With harmonic transition-state theory on rev-vdW-DF2, we obtain for the dissociation of adsorbed CoCl into adsorbed Co and Cl on Co(0001) (remark: this method missed its lab check on barriers; the saddle has no imaginary mode on a rigid slab) a log10 of the forward rate constant in s⁻¹ (200 °C) of 10.5, a log10 of the forward rate constant in s⁻¹ (300 °C) of 10.8, a log10 of the forward rate constant in s⁻¹ (400 °C) of 11.0 and a log10 of the backward rate constant in s⁻¹ (300 °C, per site at unit coverages) of 10.1.
Calculations on a Ga atom (bonded to 4 O; 2.12 Å from the defect) at an O vacancy (charge +2; the missing O was bonded to 2 In, 1 Ga and 1 Zn; nearest metals Ga at 2.1 Å, In at 2.2 Å, In at 2.7 Å, Zn at 2.9 Å and Ga at 3.1 Å) in amorphous InGaZnO4 with a low mass density of 4.75 g cm⁻³ with r2SCAN (remark: not checked against measurements; a learned potential made the glass; includes a lasting rearrangement of the glass; without the cell's charged background, about 0.2 eV higher per unit of positive charge; with the core hole its sign may differ) yield an initial-state Ga 1s binding-energy shift (relative to its element's mean in the defect-free film) of 0.27 eV and an initial-state Ga 1s binding-energy shift (relative to the same atom without the defect) of 0.06 eV.
Calculations on the Σ53 (950)[001] symmetric tilt grain boundary in bcc Ta with r2SCAN + Landauer transport (remark: this method missed its lab check; may depend on the cell's size) yield a specific resistance of 0.684 fΩ m², a mean electron reflection probability of 54.4 % and a Landauer conductance per area of 0.7949 ×10¹⁵ S/m².
With r2SCAN+rVV10, we obtain for the reaction [CHO2]* + Ru(EtCp)2 → EtCp* + [CHO2]Ru(EtCp) (Ru(EtCp)2 = bis(ethylcyclopentadienyl)ruthenium) at a full inhibitor layer of HCOOH (bound by HCOOH + NH2* → CHO2* + NH3; 4.3 per nm²), less one molecule per cell, on amorphous Si3N4 with surface densities of 4.3 NH2 and 4.3 NH per nm² (1.16 nm² cell) (remark: not checked against measurements; a higher saddle may lie on the way; from a constrained structure, not a true saddle; its edge-sharing tetrahedra may be unusually reactive; one patch of a glass that a learned potential made; the slab has a lower form) a transition-state energy (relative to the separated reactants) of 3.23 eV.
With harmonic transition-state theory on RPBE//rev-vdW-DF2, we obtain for the decomposition of surface-bound CH3CH2CH2CH2 to surface-bound CH3CH2CH2CH and hydrogen adatom on Ru(0001) a log10 of the forward rate constant in s⁻¹ (200 °C) of 10.5, a log10 of the forward rate constant in s⁻¹ (300 °C) of 10.9, a log10 of the forward rate constant in s⁻¹ (400 °C) of 11.2 and a log10 of the backward rate constant in s⁻¹ (300 °C, per site at unit coverages) of 5.8.
Calculations on a free-standing 0.94 nm diameter [111] nanowire of W (Im-3m) (12 atoms per repeat) with r2SCAN yield a share of the bulk's bonds lost in the ideal cut (bonds of up to 3.3 Å) of 29 % and a share of undercoordinated atoms in the ideal cut of 75 %.
With r2SCAN on r2SCAN+rVV10 geometries, we obtain for one N2 molecule in non-crystalline Al2O3 (at one cell's bottleneck, in a ring of 5 Al and 5 O atoms, centred 0.79 Å from the nearest atom of the undisturbed glass, closest contact N to Al 2.18 Å) (remark: not checked against measurements; a learned potential made the glass; bonds of the glass change; for the intact gas, which may also react with the glass; a lower path may be missing) a barrier to permeation (highest point of the easiest path through the glass, relative to the free gas) of 5.54 eV and a barrier to diffusion (highest point of the easiest path through the glass, relative to the lowest site) of 4.29 eV.
Calculations on the Σ3 [1-10] (55-4)/(-1-18) asymmetric tilt boundary in fcc aluminum with r2SCAN (remark: this method missed its lab check) yield a grain boundary energy of 0.505 J/m² and an excess volume per area of 0.30 Å.
Calculations on Cl interstitial in amorphous In-Ga-Zn-O (In:Ga:Zn = 2:3:1) (at a site where it rests at charge -1 as a chloride ion, with Cl bonded to In at 2.47 Å, In at 2.67 Å, Fermi level at the conduction band minimum, against ½Cl2) with HSE06 (remark: a learned potential made the glass; not checked against measurements; one site in one model) yield a formation energy (charge -1) of -0.42 eV.
With harmonic transition-state theory on RPBE//rev-vdW-DF2, we obtain for the reaction HCO* → CO* + H* on Si-terminated tetragonal WSi2(112) a log10 of the forward rate constant in s⁻¹ (200 °C) of 6.6, a log10 of the forward rate constant in s⁻¹ (300 °C) of 8.0, a log10 of the forward rate constant in s⁻¹ (400 °C) of 9.1 and a log10 of the backward rate constant in s⁻¹ (300 °C, per site at unit coverages) of 5.3.
With scalar-relativistic Hartree-Fock, we obtain for an isolated neutral Be–Tc atom pair (lowest electronic state found, relative to the separate atoms) (remark: not checked against measurements) an interaction energy (0.35 Å apart) of 1034.1 eV, an interaction energy (0.4 Å apart) of 728.4 eV, an interaction energy (0.45 Å apart) of 525.6 eV, an interaction energy (0.5 Å apart) of 388.4 eV, an interaction energy (0.6 Å apart) of 225.6 eV and an interaction energy (0.7 Å apart) of 137.5 eV.
With PBE0-D3(BJ) on r2SCAN+rVV10 geometries, we obtain for one NH3 molecule in amorphous H12Si108 (a-Si:H, 10 at.% H) (at one cell's lowest site, centred 2.73 Å from the nearest atom of the undisturbed glass, closest contact H to H 1.85 Å) (remark: not checked against measurements; a learned potential made the glass; bonds of the glass change) a solution energy (from the free gas, negative if bound) of -1.26 eV.
Calculations on pseudomorphic gold on aluminum (110) (2 monolayers) with r2SCAN+rVV10 yield a work function of 4.62 eV, a shortest distance from the first layer to substrate Al of 2.67 Å, a magnitude of the top layer's Hirshfeld spin moment per atom of 0.00 μB and a top layer's d-band centre relative to the Fermi level of -4.00 eV.
Calculations on Nd-doped wurtzite GaN with Nd on 4.17% of cation sites (stress-free, one quasi-random Ga46Nd2N48 cell) with PBEsol (remark: not checked against measurements) yield an electromechanical coupling kt² of 1.8 %.
With PBE0-D3(BJ)//ωB97X-D3(BJ), we obtain for the capture of a free electron by vapor-phase RhF(CO)3 with dissociation to RhF(CO)2⁻ + CO (remark: not checked against measurements) a thermochemical threshold energy at 0 K of -0.69 eV.
Calculations on the dissociation of adsorbed SiH2 into adsorbed SiH and H on Ni/Si-terminated NiSi(010) (b < a < c setting) with harmonic transition-state theory on r2SCAN+rVV10//rev-vdW-DF2 (remark: the same calculation in rev-vdW-DF2 missed its lab check on barriers; the saddle has no imaginary mode on a rigid slab) yield a log10 of the forward rate constant in s⁻¹ (200 °C) of 11.1, a log10 of the forward rate constant in s⁻¹ (300 °C) of 11.4, a log10 of the forward rate constant in s⁻¹ (400 °C) of 11.6 and a log10 of the backward rate constant in s⁻¹ (300 °C, per site at unit coverages) of 10.0.
With rev-vdW-DF2, we obtain for the decomposition of surface-bound MoO2F2 to surface-bound MoO2F and fluorine adatom on Mo(110) (remark: this method missed its lab check; the saddle has no imaginary mode on a rigid slab; it probably has a faster way to split) an activation barrier from the adsorbed reactant of 0.45 eV and an energy of the transition state relative to the gas-phase reactant of -3.60 eV.
Calculations on the band of the rock of CH3 bonded to Si (mixed with the antisymmetric Si-C stretch of CH3 bonded to Si; motion of the slab's own bonds; the 3rd highest in wavenumber of 3 such; 12 modes per cell) on α-cristobalite SiO2(101) with 2.4 OSiMe3 and 2.4 OH per nm² (1.6 nm² cell) with rev-vdW-DF2 (remark: such values missed their lab check in r2SCAN+rVV10; one of several forms of this termination; less sure, as it couples to atoms that were held) yield a harmonic wavenumber (intensity-weighted mean) of 668 cm-1.
With r2SCAN, we obtain for Ge on Si's site next to interstitial Li in diamond cubic Si (Fd-3m) (charge +1) (remark: such values missed their lab check; one k-point can split like atoms by about 0.3 eV; the frozen core may make Si's shifts 10 to 20% too large) an initial-state Si 2p binding-energy shift from the perfect crystal (mean over 3 atoms 2.3 Å from the defect's centre) of 0.49 eV, an initial-state Si 2p binding-energy shift from the perfect crystal (mean over 3 atoms 3.1 Å from the defect's centre) of 0.50 eV, an initial-state Si 2p binding-energy shift from the perfect crystal (mean over 4 atoms 3.6 Å from the defect's centre) of 0.44 eV, an initial-state Si 2p binding-energy shift from the perfect crystal (one atom 4.0 Å from the defect's centre) of 0.26 eV and an initial-state Si 2p binding-energy shift from the perfect crystal (mean over 3 atoms 4.8 Å from the defect's centre) of 0.22 eV.
Calculations on the decomposition of surface-bound Ir(CH2CHCHCH2) to surface-bound Ir(CH2CHCCH2) and hydrogen adatom on Ir(211) with rev-vdW-DF2 (remark: this method puts whole depositions too far uphill) yield a reaction energy (each species adsorbed separately) of 0.11 eV.
With ωB97M-V//ωB97X-D3(BJ), we obtain for gaseous NiCl (name: nickel monochloride) (remark: an electronic state is unsure; not a one-electron transition, so may not be a spectrum's first strong band) a change in the cation's energy on relaxing from the neutral's geometry of -0.06 eV.
Calculations on a free-standing 1.18 nm thick (001) film of NbAs (I41md) (8 atomic layers, unlike faces with the top one Nb-terminated, with 8.3 H atoms/nm² adsorbed in an ordered layer on the top face, 300 K, current along the more conductive in-plane <100> axis) with r2SCAN (remark: not checked against measurements; magnetic here, unlike the bulk, perhaps spuriously; functionals differ widely on its moments) yield a ballistic conductance per width of 5.10 G₀/nm, a ballistic conductance per cross-sectional area of 0.335 ×10¹⁵ S/m², a ratio to the bulk's ballistic conductance per area of 6.64, a ratio to the bulk's conductivity (at the same constant relaxation time) of 5.31, a share of the ballistic conductance in the majority spin channel of 46 % and a ratio to the clean film's ballistic conductance (along the same crystal direction) of 1.17.
With PBEsol, we obtain for Al–Y co-doped polar o-phase Hf0.5Zr0.5O2 (Pca2_1) with Al on 3.12% and Y on 3.12% of cation sites, compensated by vacancies on 1.56% of O sites (stress-free, one quasi-random Hf15Zr15AlYO63 cell, single domain, axis 1 the long one and 3 along the polarization as counted from fluorite) (remark: not checked against measurements) an elastic constant C11 of 337 GPa, an elastic constant C22 of 372 GPa, an elastic constant C33 of 372 GPa, an elastic constant C23 of 126 GPa, an elastic constant C13 of 105 GPa and an elastic constant C12 of 134 GPa.
Calculations on a surface Al atom (bonded to 6 Ru and 3 Al, and to Cl of the adsorbate; level with the adsorbate-free surface's top heavy atom) beside reacted ClF3 (split into Cl (on Al and Ru), F (on Al and Ru) and 2 × F (on Al)) on clean RuAl(110) surface (coverage 1.00 per nm²) with r2SCAN ΔSCF on r2SCAN+rVV10 geometries (remark: its lab check passed, but had no case like this; its calibration, in a metal, may not carry over; other products may be lower) yield a core-level Al 2p3/2 binding energy (from the Fermi level, calibrated to one measured line) of 72.28 eV.
With RPBE ΔSCF on r2SCAN+rVV10 geometries, we obtain for a C atom (bonded to 3 H and N; C-N 1.48 Å; one of 5 alike) of intact adsorbed Al(NMe2)3 on clean NiAl(110) surface (coverage 1.08 per nm²) (remark: not checked against measurements) a core-level C 1s binding-energy shift (relative to C bonded to 3 H and N in gaseous Al(NMe2)3, after adding the adsorbate-free surface's work function) of -0.97 eV.
Calculations on an isolated neutral Na–Kr atom pair (lowest electronic state found, head-on collision, by centre-of-mass energy) with scalar-relativistic CCSD(T) (remark: not checked against measurements) yield a distance of closest approach (at 1000 eV) of 0.4672 Å and a distance of closest approach (at 3000 eV) of 0.3059 Å.
Calculations on gaseous TaH2 (name: tantalum dihydride) with binary-encounter-Bethe (BEB) theory on Hartree-Fock orbitals with an ωB97M-V threshold (remark: not checked against measurements; Hartree-Fock's electronic state may differ from DFT's; a ground state's spin is unsure) yield an electron-impact ionization rate coefficient (Maxwellian electrons, kT = 2 eV) of 7.2e-16 m³/s, an electron-impact ionization rate coefficient (Maxwellian electrons, kT = 3 eV) of 4e-15 m³/s, an electron-impact ionization rate coefficient (Maxwellian electrons, kT = 5 eV) of 1.9e-14 m³/s and an electron-impact ionization rate coefficient (Maxwellian electrons, kT = 10 eV) of 7.2e-14 m³/s.
Calculations on a 5-atom Ru cluster on bare TaC(100) (lowest form found, unreacted with the surface) with RPBE (remark: the same calculation in r2SCAN+rVV10 missed its lab check) yield a binding energy per atom against isolated adatoms (positive if bound) of 0.70 eV, an energy to detach one atom as an isolated adatom of 1.11 eV, an energy per atom relative to the bulk metal of 1.05 eV, a binding energy per atom against free atoms (positive if bound) of 4.92 eV and an energy to split into adsorbed clusters of 3 and 2 atoms of 1.00 eV.
Calculations on gaseous RuI2 (name: ruthenium diiodide) with PBE0-D3(BJ)//ωB97X-D3(BJ) (remark: not checked against measurements) yield a vertical ionization energy of 8.84 eV and an adiabatic electron affinity of 2.80 eV.
With r2SCAN, we obtain for Ce-alloyed polar Pca2₁ Hf0.5Zr0.5O2 with Ce on 18.8% of cation sites (stress-free, one quasi-random Hf13Zr13Ce6O64 cell, uniform polarization reversal through the tetragonal structure) (remark: the same calculation in r2SCAN+rVV10 missed its lab check; real films switch at far lower fields) an intrinsic coercive field from the path's steepest slope (forward) of 7.0 MV/cm and an intrinsic coercive field from the path's steepest slope (backward) of 6.6 MV/cm.
With r2SCAN+rVV10, we obtain for the reaction Sn* + 4 F* + 3 SiH4(g) → Sn vacancy + SnH3F(g) + 3 SiH3F(g) at a top Sn atom (originally bonded to 5 O and 1 F) on rutile SnO2(110) fluorinated to a coverage of 9.3 F atoms/nm² (1.29 nm² cell) (remark: this method missed its lab check on which materials etch; sensitive to the slab's thickness) an overall reaction energy per atom removed of 3.58 eV.
With rev-vdW-DF2, we obtain for an ordered monolayer of the phosphonic acid C10H6F17O3P (R-PO(OH)2 → RPO3H* + ½ H2, R = 1H,1H,2H,2H-perfluorodecyl) on bare Ag(111) surface (2.32 molecules per nm², 1 per cell) (remark: this kind of calculation missed its lab check; such tilts were far too large) a tilt of the tails from the surface normal of 58 degrees.